Calculated properties

cubic zinc(II) sulfide, complex of sodium substituting for zinc and a vacancy on the zinc sublattice, charge -1, atom: Na with 5 S at 2.61 to 2.89 Å and 2 Zn at 2.97 Å, part of the defect / r2SCAN ΔSCF (remark: such values missed their lab check, which had only other elements) / Na 1s binding energy minus that of sodium substituting for zinc in charge state -1 0.89 eV / initial-state contribution to the Na 1s core-level shift relative to substitutional Na on the Zn site in charge state -1 0.75 eV / Na 1s XPS shift due to final-state effects (referenced to sodium substituting for zinc in the -1 charge state) 0.14 eV
CdTe (cadmium(II) telluride), complex of sodium substituting for cadmium and the hydrogen interstitial, charge 0, atom: Na with 6 Te at 2.98 to 3.62 Å and 3 Cd at 3.28 Å, part of the defect / PBEsol ΔSCF on r2SCAN geometries (remark: such values missed their lab check, which had only other elements) / Na 1s binding energy minus that of sodium substituting for cadmium in charge state -1 0.97 eV